crystal	space group	functional	lowest optical phonon frequency at Γ (imaginary shown as negative) [cm⁻¹]
MnCo2TiO6	R3	PET-OMat-S (machine-learned potential)	145.7
zirconium tungsten nitride (ZrWN2)	P-3m1, #164	SevenNet-l3i5 (machine-learned potential)	76.35